Calculated properties

PBEsol on r2SCAN+rVV10 geometries predicts that a rutile cell of 16 TiO$_{2}$ formula units in which 1 Y and 1 Ta occupy Ti sites (lowest arrangement found, stress-free, space group Cm, the ideal rutile cell's axes a ≤ b) (remark: not checked against measurements; the rutile cell can't hold a distortion that may lower it) has a mean Born dynamical charge of tantalum in the a direction of 7.43 e, an average Born dynamical charge of Ta along b of 7.43 e, a Born effective charge along c averaged over all Ta ions of 8.62 e, a mean Born dynamical charge of oxygen in the a direction of -3.06 e, an average Born dynamical charge of O along b of -3.06 e and a Born effective charge along c averaged over all O ions of -3.64 e.
PBEsol on r2SCAN+rVV10 geometries predicts that rutile TiO2 with 1 Be for Ti and 2 Ta for Ti in 8 formula units (lowest arrangement found, stress-free, space group Cm, the ideal rutile cell's axes a ≤ b) (remark: not checked against measurements; the rutile cell is partly reconstructed) has a mean Born dynamical charge of tantalum in the a direction of 7.47 e, an average Born dynamical charge of Ta along b of 8.04 e, a Born effective charge along c averaged over all Ta ions of 7.07 e, a mean Born dynamical charge of titanium in the a direction of 5.26 e, an average Born dynamical charge of Ti along b of 5.64 e and a Born effective charge along c averaged over all Ti ions of 6.79 e.
PBEsol on r2SCAN+rVV10 geometries predicts that a rutile cell of 8 TiO$_{2}$ formula units in which 1 Mg and 2 Ta occupy Ti sites (lowest arrangement found, stress-free, space group Imm2, the ideal rutile cell's axes a ≤ b) (remark: not checked against measurements) has a mean Born dynamical charge of tantalum in the a direction of 7.78 e, an average Born dynamical charge of Ta along b of 7.78 e, a Born effective charge along c averaged over all Ta ions of 7.41 e, a mean Born dynamical charge of titanium in the a direction of 5.81 e, an average Born dynamical charge of Ti along b of 5.81 e and a Born effective charge along c averaged over all Ti ions of 7.23 e.